As₂Ga₃P (I4̄m2, #119); PBE+D3(BJ); cell volume per atom 22.3 Å^3/atom
PbGe3Se4 (Pm), +1.5% biaxial strain in the (001) plane; rev-vdW-DF2; cell volume per atom 25.5 Å^3/atom
Ge₅Si₇ (Cm, #8); GFN1-xTB (tight binding); cell volume per atom 22.9 Å^3/atom
Cd₆S₅Se (P3m1, #156), +1.6% biaxial strain in the (10-10) plane; MACE-MPA-0 (machine-learned potential); cell volume per atom 27.3 Å^3/atom
In₄SSe₃ (P3m1, #156); r²SCAN+D3(BJ); cell volume per atom 28.9 Å^3/atom
titanium vanadium oxide TiVO₄ (Pmn2₁, #31); DFT-PBE; cell volume per atom 10.4 Å^3/atom
O₄SiSn (Cmmm, #65), +1.5% biaxial strain in the (001) plane; DFT-PBE; cell volume per atom 10.4 Å^3/atom
GeNi₄Si (P6̄m2, #187); MACE-MPA-0 (machine-learned potential); cell volume per atom 11.4 Å^3/atom